Computed values

Q: What does r²SCAN molecular dynamics give for one impact of a neutral 6.8 eV Xe atom on bare Pt(111) (incident at 45° from the normal, on a line that passes 1.84 Å from Pt at the top and 1.91 Å from Pt at the top, slab at 0 K, depths below the host's highest atom, negative above it) (remark: one trajectory, not a mean)?
A: The depth of the projectile at t = 1.3 fs is -4.31 Å, the depth of the projectile at t = 24 fs is -3.80 Å, the depth of the projectile at t = 44.4 fs is -3.33 Å, the depth of the projectile at t = 64.9 fs is -2.87 Å, the depth of the projectile at t = 85.7 fs is -2.42 Å and the depth of the projectile at t = 108.1 fs is -2.02 Å.

Task: estimate the r²SCAN molecular dynamics result for one impact of a neutral 50 eV Ar atom on adsorbate-free buckled-dimer Si(100)-p(2×2) surface (incident at 55° from the normal, on a line that passes 0.80 Å from Si at the top and 1.31 Å from Si 1.4 Å below the top, slab at 0 K, depths below the host's highest atom, negative above it) (remark: one trajectory, not a mean).
Answer: depth of the projectile at t = 23.5 fs -0.96 Å, depth of the projectile at t = 30.1 fs -0.89 Å, depth of the projectile at t = 49 fs -0.96 Å, depth of the projectile at t = 68.2 fs -1.43 Å, depth of the projectile at t = 93.7 fs -2.39 Å and depth of the projectile at t = 112.8 fs -3.30 Å